Simulation summary

formula; space group; functional; result
Zr2KTe4; No. 12; r2SCAN+rVV10; N(EF) including spin-orbit coupling 0.41 per eV per atom
Ti2Ta3Mo4; P-3m1; r2SCAN meta-GGA; N(EF) including spin-orbit coupling 1.05 per eV per atom
Zn5Ir6Hf; No. 65; r2SCAN meta-GGA; "N(EF) including spin-orbit coupling 0.39 per eV per atom; E_coh (SOC) 4.70 eV per atom"
AgFeSb6; No. 12; r2SCAN+rVV10; N(EF) including spin-orbit coupling 0.33 per eV per atom